Calculated properties

F-terminated m-HfO₂(1̄11) (18.3 F nm⁻²), surface Hf atom (bonded to 3 O and 3 F, and to Cl of the adsorbate; 2.1 Å below the adsorbate-free surface's top heavy atom) beside intact adsorbed TiCl4, adsorbate coverage of 0.76 per nm² / r2SCAN ΔSCF on r2SCAN+rVV10 geometries (remark: its lab check passed, but had no case like this; the surface is metastable, as it has a lower form; partly dissociated, with a bond stretched by over 18%; a bond of the surface opens; less sure for a transition metal in a compound) / Hf 4f7/2 binding energy shift relative to the substrate peak 0.79 eV / initial-state Hf 4f7/2 chemical shift referenced to the substrate signal 0.70 eV / final-state component of the Hf 4f7/2 CLS (referenced to the substrate line) 0.09 eV